r2SCAN meta-GGA predicts that CsBSe3 [P21/c, #14] has a bulk modulus of 15 GPa.
an independent-particle absorption spectrum (r²SCAN, shifted to HSE06's gap) gives CaAlF5 [Pnma] (gap: HSE06, wavelength: 589, thickness: 500) a calculated optical absorption edge minus bandgap of 0.40 eV, a polarization anisotropy of the absorption onset of 0.46 eV, an abs. coeff. (589 nm) of 0.00 per μm, a theoretical maximum solar cell efficiency for a film 500 nm thick of 0.0 %, a refractive index n (λ = 589 nm) of 1.39 and a Δn at 589 nm of 0.004.
r2SCAN meta-GGA predicts that L12 Ni3Ge has a D_calc of 9.37 g/cc, a cohesive energy of the solid of 4.70 eV/atom and a density of states at the Fermi level of 0.528 per eV per atom.
DFT (PBE) gives Ho3Pt2Al3Si [P-62m] a D_calc of 9.25 g/cc, an energy relative to the most stable decomposition products of 107 meV/atom and a density of states at the Fermi level of 0.38 per eV per atom.
r²SCAN+rVV10 gives CsInBr3 (cesium indium bromide) [P21/c, #14] a D_calc of 4.00 g/cc, an energy relative to the most stable decomposition products of 43 meV/atom and a cohesive energy of the solid of 2.97 eV/atom.
r2SCAN meta-GGA predicts that MoP6 [Cmmm] has a formation enthalpy of -0.23 eV/atom.
HSE06 hybrid DFT predicts that Th3O2Te3Cl2 [P21/m] has a calculated Eg (direct) of 1.21 eV.
r2SCAN meta-GGA predicts that Y2MgHfS6 (yttrium magnesium hafnium sulfide) [P21/c, #14] has a D_calc of 4.51 g/cc, an energy relative to the most stable decomposition products of 9 meV/atom and a cohesive energy of the solid of 5.48 eV/atom.
r2SCAN meta-GGA predicts that NaLi2Zn3P3 (sodium lithium zinc phosphide) [R3m, #160] has a magnetic moment per atom of 0.00 μB per atom.
r2SCAN meta-GGA gives RbFeS2 [Immm] a D_calc of 3.15 g/cc, an energy relative to the most stable decomposition products of 9 meV/atom and a cohesive energy of the solid of 3.88 eV/atom. In the lab, RbFeS2 (C2/c) shows a density of 3.21 g/cm³ (X-ray density, X-ray diffraction).
r²SCAN+rVV10 predicts that InZrTe2 (indium zirconium telluride) [R-3m, #166] has a cell volume per atom of 29.0 Å^3/atom.
r²SCAN+U gives Co3V2O8 [R-3m] a magnetic moment per atom of 0.69 μB per atom.